DFT results

When orthorhombic barium lead magnesium fluoride Ba3PbMg2F12 (space group Amm2) is calculated with HSE06, the mean nearest-neighbour (NN) distance of lead for a coordination number of 12 is 2.978 Å.
When Ti6Cu4In3Pb3 (space group Amm2) is calculated with r2SCAN, the mean nearest-neighbour (NN) distance of lead for a coordination number of 12 is 3.016 Å.
We ran PBEsol on orthorhombic palladium bismuth lead arsenide Pd14BiPbAs4 (space group Cmmm) and found that its mean nearest-neighbour (NN) distance of lead for a coordination number of 12 is 2.897 Å.